Calculated properties

When HfSi3O8 (R3m) is calculated with PBEsol, the volume is 19.8 Å³ per atom.

We ran PBE on ScZnTlC2 (P-4m2) (remark: doubtful) and found that its mean density of states in a window of roughly ±0.2 eV centred on E_F is 0.235 states/eV per atom.

When InAl2BN4 (Amm2) is calculated with MACE-MPA-0+D3(BJ) (machine-learned potential), the E_form is -0.17 eV/atom.

We ran PBE on Be2Ge (Fm-3m) and found that its volume is 13.0 Å³ per atom.